Calculations on silicon at the Σ11 [1-10](332) symmetrical tilt grain boundary in body-centered cubic tungsten (substituted for W, areal solute concentration 1.06 atoms/nm²) with LAK + Landauer transport (remark: the same calculation in r2SCAN missed its lab check on pure metals' clean boundaries; may not be converged) yield an excess specific resistance relative to the clean boundary of -0.46 fΩ m², a RA product of 1.76 fΩ m², a mean electron reflectance of 56.4 % and a Landauer conductance divided by cross-sectional area of 0.3197 ×10¹⁵ S/m².
Calculations on Ag in the Σ = 5 (310) symmetric tilt boundary of fcc Ir, tilt axis [001] (substituted for Ir, areal solute concentration 4.28 atoms/nm²) with r²SCAN + Landauer transport (remark: this method missed its lab check on pure metals' clean boundaries; the solute changed the boundary's structure; may not be converged) yield an excess specific resistance relative to the clean boundary of 0.024 fΩ m², a RA product of 0.813 fΩ m², a mean electron reflectance of 62.4 % and a Landauer conductance divided by cross-sectional area of 0.7678 ×10¹⁵ S/m².
With PBEsol + Landauer transport, we obtain for the Co-doped Σ3 (112)[1-10] symmetric tilt grain boundary of fcc Rh (substituted for Rh, areal solute concentration 5.65 atoms/nm²) (remark: the same calculation in r2SCAN missed its lab check on pure metals' clean boundaries; the functionals differ widely on the added resistance; what a magnetic solute adds depends strongly on the functional; may not be converged) an excess specific resistance relative to the clean boundary of 0.030 fΩ m², a RA product of 0.415 fΩ m², a mean electron reflectance of 48.8 % and a Landauer conductance divided by cross-sectional area of 1.175 ×10¹⁵ S/m².
Calculations on Al at the Σ17 (530)[001] symmetric tilt grain boundary in bcc Mo (substituting for Mo, 1.15 solute atoms per nm²) with r²SCAN + Landauer transport (remark: this method missed its lab check on pure metals' clean boundaries; may not be converged) yield an excess specific resistance relative to the clean boundary of 0.117 fΩ m², a RA product of 0.977 fΩ m², a mean electron reflectance of 53.9 % and a Landauer conductance divided by cross-sectional area of 0.5518 ×10¹⁵ S/m².